With r²SCAN, we obtain for zinc blende MnTe a theoretical band gap Eg of 2.0 eV. In the lab, MnTe (zincblende, F-43m) shows a band gap of 3.2 eV (film, s-p bandgap, MBE epilayer, optical reflectance).
Calculations on the (210) surface of Nb3Bi in Pm-3n with r²SCAN yield an E_surf of 1.9 J/m².
With r²SCAN, we obtain for orthorhombic Ga4NiY in Cmcm, #63 a √⟨v_F²⟩ of 7.00 10⁵ m/s, a plasma frequency ωp along a of 5.45 eV, a Drude plasma frequency for E ∥ b of 3.59 eV and a c-axis plasma energy ħω_p of 5.09 eV.
Calculations on monoclinic AlBBeO7Y2 in P2_1, #4 with r²SCAN yield an enthalpy of formation of -3.4 eV per atom.
With r²SCAN+rVV10, we obtain for tetragonal CdGa4MnS8 in P-4, #81 an enthalpy of formation of -0.9 eV per atom.
Calculations on zircon-type GeO4Th with HSE06 yield a theoretical band gap Eg of 5.8 eV.
With PBEsol, we obtain for cubic Al5O12Sc3 in Ia-3d, #230 (temperature: 300) a four-phonon scattering fraction for heat-carrying phonons at room temperature (BTE, PBEsol) of 6.0 %.
Calculations on the (100) triclinic Ba2O7V2 surface in P-1, #2 with r²SCAN yield an E_surf of 0.5 J/m².
With r²SCAN+rVV10, we obtain for tetragonal NbTi8 in I4/mmm, #139 a V/N of 17 Å³/atom.
With r²SCAN, we obtain for the (010) surface of Sc7Co2Te2 in Imm2 an E_surf of 0.8 J/m².
With Boltzmann equation in r²SCAN+U, we obtain for CaCu2V2O8 in P21/c a relative contribution of phonon coherences to the lattice thermal conductivity at room temperature (BTE, r2SCAN+U) of 30.94 % and a mean phonon Γ/ω (r2SCAN+U, 300 K) of 2.6 %.
With r²SCAN, we obtain for tetragonal Fe4GeNi15 in P4/mmm, #123 (remark: the magnetic order is undecided) a maximum local magnetic moment of 3.21 μ_B, a magnetization of 1.19 T, an unsigned degree of spin polarisation at EF of 52 % and an E(lowest non-FM order) − E(FM) of 3 meV per magnetic atom.